First-principles data

We ran DFT (r2SCAN) on cubic Cu₃SbF₁₂ (space group Im3̄m, no. 229) and found that its highest spin moment in any atom-centred sphere is 0.87 Bohr magnetons. We ran DFT (r2SCAN) on triclinic Ir₂CuBa₄O₉ (space group P1, no. 1) and found that its Cu-projected spin moment magnitude from a calculation with spin-orbit coupling is 0.59 Bohr magnetons.